Y2ScAl6 (P6/mmm, no. 191) by PBEsol → resistivity ρ at 300 K 18.5 micro-ohm cm
PdNiSi (P4/nmm) by r²SCAN → resistivity ρ at 300 K 9.9 micro-ohm cm
Mg2InN (R-3m, no. 166) by PBEsol → resistivity ρ at 300 K 29.0 micro-ohm cm
ZrPd3 (Pm-3m) by PBEsol → resistivity ρ at 300 K 13.8 micro-ohm cm
BaIrRhB2 (I-4m2) by PBEsol → resistivity ρ at 300 K 28.3 micro-ohm cm
AgAl (I41/amd, no. 141) by PBEsol → resistivity ρ at 300 K 9.4 micro-ohm cm
CaCdAl4 (F-43m, no. 216) by r²SCAN (remark: doubtful: two programs disagree under PBEsol) → resistivity ρ at 300 K 23.7 micro-ohm cm
ScTiB4 (P6/mmm) by r²SCAN (remark: doubtful: two programs disagree under PBEsol) → resistivity ρ at 300 K 7.1 micro-ohm cm
LaHfNi (P4/nmm) by PBEsol → resistivity ρ at 300 K 24.8 micro-ohm cm
PdInSn (P42/mmc, no. 131) by r²SCAN → resistivity ρ at 300 K 10.5 micro-ohm cm
AgGe (Cmcm, no. 63) by PBEsol → resistivity ρ at 300 K 16.9 micro-ohm cm
HfTiTaPd (P4mm, no. 99) by PBEsol → resistivity ρ at 300 K 26.1 micro-ohm cm
Lu (P63/mmc, no. 194), (11-20) biaxial strain, ε_∥ = +3%, ε_⊥ = 0 by r²SCAN → resistivity ρ at 300 K 60.0 micro-ohm cm; vs measured: unstrained Lu (hexagonal, P63/mmc): resistivity = 58.2 μΩ cm (290 to 300 K)
TaVW2 (P2/m, no. 10) by PBEsol → resistivity ρ at 300 K 8.2 micro-ohm cm
Zr4N2SbS (P-6m2, no. 187) by r²SCAN → resistivity ρ at 300 K 30.8 micro-ohm cm
Ti4B2PSe (P-6m2) by r²SCAN → resistivity ρ at 300 K 37.6 micro-ohm cm
Mg3Au2Ag3 (P-62m, no. 189) by PBEsol → resistivity ρ at 300 K 6.9 micro-ohm cm
La2PdCuGe2 (P-6m2, no. 187), using the La2NiCuGe2 cell parameters by r²SCAN → resistivity ρ at 300 K 38.9 micro-ohm cm
CaRhNiGa2 (I-4m2) by r²SCAN → resistivity ρ at 300 K 17.2 micro-ohm cm
SrPd2P4 (I4/mmm, no. 139) by PBEsol (remark: doubtful) → resistivity ρ at 300 K 57.4 micro-ohm cm
Hf2Ti2CN3 (P3m1, no. 156) by r²SCAN → resistivity ρ at 300 K 32.1 micro-ohm cm
ZrMoSi (Fmmm, no. 69) by PBEsol → resistivity ρ at 300 K 49.1 micro-ohm cm
TiHfNiAu (P4mm, no. 99) by r²SCAN → resistivity ρ at 300 K 20.6 micro-ohm cm
Mo2BGe (P63/mmc, no. 194) by r²SCAN → resistivity ρ at 300 K 30.4 micro-ohm cm
Sc3Zn2In (P4/mmm, no. 123) by PBEsol → resistivity ρ at 300 K 34.2 micro-ohm cm
Hf2Zr2CN3 (Cmmm, no. 65) by PBEsol → resistivity ρ at 300 K 12.3 micro-ohm cm
Rh2CuSi2 (P4/mbm, no. 127) by PBEsol (remark: doubtful) → resistivity ρ at 300 K 24.6 micro-ohm cm
CaPtAuIn (R3m, no. 160), using the SrPtAuIn cell parameters by PBEsol → resistivity ρ at 300 K 24.4 micro-ohm cm
ScCuSn (P63mc), on the lattice of ScPtSn by r²SCAN (remark: doubtful) → resistivity ρ at 300 K 23.8 micro-ohm cm
TiNbC (I41md, no. 109) by r²SCAN → resistivity ρ at 300 K 36.2 micro-ohm cm
ScPt2Zn3 (P6/mmm, no. 191) by PBEsol → resistivity ρ at 300 K 14.7 micro-ohm cm
TiVMoRu (F-43m, no. 216) by r²SCAN → resistivity ρ at 300 K 14.6 micro-ohm cm